First-principles data

Within HSE06, cubic Fr4ClBr3 (Pm-3m) is found to have a theoretical widest gap near the Fermi level of 5.047 eV and a theoretical gap between filled and empty levels of 5.047 eV.
Within r2SCAN, a (110) slab of tetragonal RuPtNi2Al4 (P4mm) (4.2-Å-thick slab) is found to have a surface energy of 1.8 J/m2.